Calculated properties

formula & system & theory & shortest bond from adsorbate N to surface Ru [Å] & N-N bond length within the adsorbate [Å] \\
\hline
N2 adsorbed on Ru(0001) precovered with 2.9 tmm per nm² & 1.02 nm² cell, tmm: trimethylenemethane & rev-vdW-DF2 & 1.93 & 1.13 \\